Calculated properties

According to SG4, SrPdO₃ (P6₃22, hexagonal) has a total (electronic + ionic) dielectric constant of 11.0. According to r2SCAN+D4, ordered In₀.₅Ga₀.₅S₀.₅Se₀.₅ (R3m, rhombohedral) ((0001) biaxial strain, ε = -2%) has a cell volume per atom of 24.7 A^3/atom. According to revPBE0, ordered Cs₀.₂K₀.₄Rb₀.₄F (C2/m, monoclinic) has a calculated minimum direct band gap of 8.798 eV. At the HSE06 level, KF (Fm-3m) (-0.8% biaxial strain in the (111) plane) shows an a-axis length of 5.361 Å, a mass per unit volume of 2.505 g/cm3, an average nearest-neighbor distance of 2.681 Å, a distance from fluorine to the closest atom in its first coordination shell of 2.681 Å, a longest center-to-vertex distance in the F coordination polyhedron of 2.681 Å and an out-of-plane strain ε_⊥ for the (111) orientation of 0.685 %. Measurements on unstrained KF (Fm-3m) find a = 5.34 Å (298 K, x-ray diffraction). Measurements on unstrained KF (cubic, Fm-3m) find a density of 2.48 g/cm³ (298 K). At the LDA level, ordered Zr₀.₅Ti₀.₅PdCuIn (P4̄m2, tetragonal) shows a cell volume per atom of 15.7 A^3/atom. According to r²SCAN, MgBe₂P₂ (P3̄m1, trigonal) has a formation energy from the elements of -0.57 eV/atom. At the HSE06 level, Ge₃Se₄O₂ (P1, triclinic) ((010) biaxial strain, ε = +1.2%) shows a calculated minimum direct band gap of 2.404 eV. At the MACE-MPA-0 (machine-learned potential) level, CdInGaSiO₆ (R3, rhombohedral) shows a Debye temperature from elastic constants of 492.1 K. According to PET-OMat-S (machine-learned potential), IrNi2InB (P4/mmm) has a lowest optical phonon frequency at Γ (imaginary shown as negative) of 71.30 cm^-1. At the HSE06 level, Ca₂FeAgO₆ (R3̄, rhombohedral) (cell parameters taken from Sr₂FeAgO₆) shows a maximum spin magnetic moment on a single atom of 2.932 μ_B, a DOS near E_F (about ±0.2 eV) of 0.114 states/eV per atom and a spin polarisation near the Fermi level of 12.27 %. At the r²SCAN level, TiSi₃C₄ (Pmm2, orthorhombic) shows an a-axis length of 3.126 Å, a unit-cell parameter b of 6.321 Å, a unit-cell parameter c of 4.460 Å, a mass per unit volume of 3.395 g/cm3, an average nearest-neighbor distance of 1.904 Å and a mean Si–neighbor distance (4 nearest neighbors) of 1.898 Å. According to vdW-DF2, RuAu₃ (Cmmm, orthorhombic) (cell parameters taken from RuRh₃) has a calculated band gap of 0.00 eV.